Task: estimate the r2SCAN result for amorphous La51Ti49 oxide (remark: a learned potential made the glass).
Answer: static relative permittivity 23.8

Q: What does r2SCAN give for amorphous Ge₃₈S₆₂ (remark: a learned potential made the glass)?
A: The static relative permittivity is 8.51.

Task: estimate the r2SCAN result for amorphous 58.2HfO₂·36SiO₂·5.8Al₂O₃ (remark: a learned potential made the glass).
Answer: static relative permittivity 10.6

Q: What does r2SCAN+rVV10 give for amorphous Ge₁₆Sb₁₃Se₇₁ (remark: a learned potential made the glass)?
A: The volumetric mass density is 4.525 g/cm^3, the E-modulus is 15.6 GPa, the average coordination number is 2.47, the mean bond length ⟨d⟩ is 2.460 Å and the formation energy relative to the pure elements is -0.144 eV atom⁻¹.

Task: estimate the r2SCAN with HSE06's shift result for amorphous Al₀.₆₃La₀.₃₇O₀.₉₃N₀.₃₈ (remark: a learned potential made the glass).
Answer: calculated Tauc gap 4.15 eV and optical constant n at 633 nm 2.002

Task: estimate the r2SCAN result for amorphous Hf51Al49 oxide (remark: a learned potential made the glass).
Answer: static relative permittivity 15.3

Task: estimate the r2SCAN+D3 result for amorphous Ga₁₀Ge₆S₈₄ (remark: a learned potential made the glass).
Answer: calculated bandgap without tail states 1.60 eV

Task: estimate the r2SCAN with HSE06's shift result for amorphous 74SiO₂·21MgO·5GeO₂ (remark: a learned potential made the glass).
Answer: calculated Tauc gap 6.07 eV and optical constant n at 633 nm 1.514

Task: estimate the r2SCAN result for amorphous In₅Si₂₁Te₅₂Se₂₂ (remark: a learned potential made the glass).
Answer: static relative permittivity 13.2

Task: estimate the r2SCAN+rVV10 result for amorphous As₃₃Sb₁₂Te₅₅ (remark: a learned potential made the glass).
Answer: volumetric mass density 5.554 g/cm^3, E-modulus 20.7 GPa, average coordination number 2.56, mean bond length ⟨d⟩ 2.716 Å and formation energy relative to the pure elements 0.0854 eV atom⁻¹

Q: What does r2SCAN give for amorphous Co61Nb20Ta19 (remark: a learned potential made the glass)?
A: The volumetric mass density is 10.95 g/cm^3, the average coordination number is 12.4, the mean bond length ⟨d⟩ is 2.685 Å and the formation energy relative to the pure elements is 0.0403 eV atom⁻¹.

Q: What does r2SCAN give for amorphous (In₂O₃)₀.₄₆₇(Ga₂O₃)₀.₂(ZnO)₀.₃₃₃ (remark: a learned potential made the glass)?
A: The static relative permittivity is 15.7.

Q: What does r2SCAN with HSE06's shift give for amorphous 60In₂O₃·32WO₃·8SnO₂ (remark: a learned potential made the glass)?
A: The calculated Tauc gap is 3.22 eV and the optical constant n at 633 nm is 2.100.

Q: What does r2SCAN with HSE06's shift give for amorphous 91.3HfO₂·8.7Al₂O₃ (remark: a learned potential made the glass)?
A: The calculated Tauc gap is 5.49 eV and the optical constant n at 633 nm is 2.049.

Q: What does r2SCAN+rVV10 give for amorphous In38Ga34Zn28 oxide (remark: a learned potential made the glass)?
A: The volumetric mass density is 6.036 g/cm^3, the E-modulus is 107 GPa, the average coordination number of the cations is 4.83, the mean bond length ⟨d⟩ is 2.031 Å and the formation energy relative to the pure elements is -1.80 eV atom⁻¹.

Task: estimate the r2SCAN+rVV10 result for amorphous Hf56Ti31Si13 oxide (remark: a learned potential made the glass).
Answer: volumetric mass density 6.829 g/cm^3, E-modulus 126 GPa, average coordination number of the cations 5.79, mean bond length ⟨d⟩ 2.012 Å and formation energy relative to the pure elements -3.48 eV atom⁻¹

Task: estimate the r2SCAN+rVV10 result for amorphous B₃₉C₆₁ (3.122 g/cm3) (remark: a learned potential made the glass).
Answer: E-modulus 628 GPa, average coordination number 4.40, mean bond length ⟨d⟩ 1.600 Å, formation energy relative to the pure elements 0.538 eV atom⁻¹ and P 30 GPa

Q: What does r2SCAN with HSE06's shift give for amorphous As₃₂Te₁₀Se₅₈ (remark: a learned potential made the glass)?
A: The optical constant n at 1550 nm is 3.136.

Task: estimate the r2SCAN with HSE06's shift result for amorphous In₁₃Si₂₀Te₆₇ (remark: a learned potential made the glass).
Answer: optical constant n at 1550 nm 3.195

Q: What does r2SCAN+rVV10 give for amorphous 83ZnO·17Al₂O₃ (remark: a learned potential made the glass)?
A: The volumetric mass density is 4.729 g/cm^3, the E-modulus is 99.6 GPa, the average coordination number of the cations is 4.20, the mean bond length ⟨d⟩ is 1.926 Å and the formation energy relative to the pure elements is -2.11 eV atom⁻¹.

Q: What does r2SCAN with HSE06's shift give for amorphous 49.3Ta₂O₅·50.7TiO₂ (remark: a learned potential made the glass)?
A: The calculated Tauc gap is 4.27 eV and the optical constant n at 633 nm is 2.212.

Task: estimate the r2SCAN+rVV10 result for amorphous Zr67Hf17Ba16 oxynitride with 27% N (remark: a learned potential made the glass).
Answer: volumetric mass density 6.120 g/cm^3, E-modulus 110 GPa, average coordination number of the cations 6.19, mean bond length ⟨d⟩ 2.268 Å and formation energy relative to the pure elements -3.04 eV atom⁻¹

Q: What does r2SCAN give for amorphous (SnO₂)₀.₅(ZnO)₀.₃₈₉(In₂O₃)₀.₁₁₁ (remark: a learned potential made the glass)?
A: The static relative permittivity is 14.2.

Q: What does r2SCAN with HSE06's shift give for amorphous As₂₀Te₅₃S₂₇ (remark: a learned potential made the glass)?
A: The optical constant n at 1550 nm is 4.178.